Simulation summary

Formula & Space group & Case & Method & Cell volume per atom [Å³/atom] \\
\hline
Fe$_3$Ni$_5$Zn$_2$ & #123 & -0.75% (001) biaxial strain & PET-OMat-S (machine-learned potential) & 11 \\